DFT results

| Crystal | Space group | Case | Theory | Remark | Result |
|---|---|---|---|---|---|
| ErZn2 | Imma | - | optPBE-vdW | - | DOS within ~0.2 eV of EF 2.478 states/eV per atom; spin polarization near EF -72.88 %; largest local magnetic moment (spin contribution) 2.485 μB |
| ZrPd5Ag2 | I4/mmm | - | HSE06 | - | DOS within ~0.2 eV of EF 0.298 states/eV per atom |
| Au2Ag | I4/mmm | (001) surface, 6.1 Å film | HSE06 | - | DOS within ~0.2 eV of EF 0.241 states/eV per atom |
| Fr2NbBr6 | Fm-3m | (110) surface, 15.2 Å film | r2SCAN | - | DOS within ~0.2 eV of EF 1.405 states/eV per atom |
| NiAu2CuSn2 | Immm | - | PBEsol | - | DOS within ~0.2 eV of EF 0.424 states/eV per atom; Hill shear modulus 33.76 GPa; polycrystalline Young's modulus (Hill) 92.71 GPa; Voigt-Reuss-Hill Poisson ratio ν_VRH 0.373; longitudinal sound velocity vl (polycrystalline) 3.715 km/s; vt (polycrystal) 1.672 km/s |
| Pd3Ag2Sn | Cmmm | - | r2SCAN | - | DOS within ~0.2 eV of EF 0.249 states/eV per atom |
| Li3OsO4(010) slab | C2/m | film thickness 7.2 Å | PBEsol | not the ground state | DOS within ~0.2 eV of EF 0.204 states/eV per atom; spin polarization near EF -14.39 %; largest local magnetic moment (spin contribution) 1.222 μB |
| Cr2As(100) slab | P4/nmm | film thickness 10.5 Å | LDA | doubtful | DOS within ~0.2 eV of EF 0.978 states/eV per atom; spin polarization near EF -2.21 %; largest local magnetic moment (spin contribution) 2.926 μB |
| In3AsSb2(100) slab | C2/m | film thickness 9.1 Å | SG4 | - | DOS within ~0.2 eV of EF 0.419 states/eV per atom |
| V5W4Ru | - | slab model of the (101) surface, ~9 Å thick ({510} of the parent cubic lattice) | HSE06 | - | DOS within ~0.2 eV of EF 0.535 states/eV per atom |
| SrMgAu2Ga2 | P-3m1 | - | TM | - | DOS within ~0.2 eV of EF 0.357 states/eV per atom |
| Ti2Mo2N3 | I4/mmm | - | vdW-DF3-opt1 | - | DOS within ~0.2 eV of EF 0.391 states/eV per atom |
| Ta2IrAl3(10-10) slab | P6_3/mmc | film thickness 13.3 Å | HSEsol+SOC | - | DOS within ~0.2 eV of EF 0.365 states/eV per atom |
| Ti2Mo(001) slab | I4/mmm | film thickness 4.7 Å | PBEsol | - | DOS within ~0.2 eV of EF 1.352 states/eV per atom |
| Hf3N(10-10) slab | R-3c | film thickness 8.0 Å | HSE12s | - | DOS within ~0.2 eV of EF 0.532 states/eV per atom |
| RuPd2NiGe2(001) slab | P4_2/nmc | film thickness 12.7 Å | PBEsol | - | DOS within ~0.2 eV of EF 0.967 states/eV per atom |